Computed values

Ba2ZrTiO6 (Fm-3m), +1.6% biaxial strain in the (110) plane | PBEsol (remark: doubtful) | lowest zone-center optical phonon frequency (negative if imaginary): -38.24 cm^-1
AlB3N4 (Imm2), at 6 GPa | PBE+D3(BJ) (remark: doubtful) | effective mass of electrons: 0.72 m0
Li6PAs (P-6m2), +1.5% biaxial strain in the (10-10) plane | optB86b-vdW | hole effective mass (harmonic mean over directions): 0.502 m0 | energy relative to the unstrained structure: 1.685 meV atom⁻¹ | mean in-plane stress σ_∥ (positive = tensile): 1.367 GPa
C (Fd-3m), +3% biaxial strain in the (110) plane | PBEsol+D3(BJ) | lowest zone-center optical phonon frequency (negative if imaginary): 1207 cm^-1
Al3As2Sb (I-4m2), -0.75% uniaxial strain along [001] | PBE | effective mass of electrons: 0.11 m0
Ge9Si (I-4m2) | PET-OMAD-S (machine-learned potential) | elastic constant C44: 51.25 GPa
KNaSeO4 (P-3m1) | PBEsol | ΔH_f: -1.39 eV per atom
ZrN (P63/mmc), -0.5% biaxial strain in the (0001) plane | PBE | lowest zone-center optical phonon frequency (negative if imaginary): 172.0 cm^-1